DFT results

[HSE06] corundum (Al2O3), (Zn_Al + Mg_Al) complex, charge +1, spin 3/2, about C1 symmetry, nucleus: Al with 6 O at 1.83 to 1.99 Å, 6.6 Å from the atom with the most spin: quadrupole coupling constant CQ(²⁷Al) = -2.60 MHz, EFG asymmetry parameter η = 0.13, Voronoi spin population of the atom = -0.008 electrons, s-orbital spin population in the atom's PAW sphere = -0.003 electrons, Np↑ − Np↓ in the atom's PAW sphere = -0.004 electrons, d-orbital spin population in the atom's PAW sphere = -0.001 electrons
[r2SCAN on HSE06 geometries] wurtzite AlN in No. 186, (Ti_Al + O_N) complex, charge -1, spin 3/2, about C1 symmetry, nucleus: Al with 1 O at 1.80 Å and 3 N at 1.86 to 1.88 Å, 3.21 Å from the atom with the most spin: quadrupole coupling constant CQ(²⁷Al) = 6.63 MHz, Voronoi spin population of the atom = 0.012 electrons